Simulation summary

Formula & Functional & S-Cl distance to the leaving ligand in the reactant [Å] & Total Wiberg-Mayer bond order to the leaving ligand & Relaxed force constant of the bond that breaks [N/m] & Bader charge on the leaving ligand in the reactant [e] & Electronic dissociation energy to unrelaxed fragments [kJ/mol] \\
\hline
gas-phase reaction SO2Cl2 → SO2Cl + Cl & PBE0-D3(BJ) & 2.013 & 0.70 & 253 & -0.20 & 263 \\